With r2SCAN+U, we obtain for langasite-type Ba₃Co₃(TeO₆)(PO₄)₂ (calculated at 300 K) a median heat-carrier MFP of 31 nm, a median group velocity of heat-carrying phonons of 2.2 km/s and a median lifetime of the phonons responsible for heat conduction of 8.8 ps.

Calculations on θ-Al2O3 in C2/m (at 300 K) with r²SCAN yield a frequency ω at which the normalized cumulative κL reaches 50% of 145 1/cm and a frequency ω at which the normalized cumulative κL reaches 90% of 367 1/cm.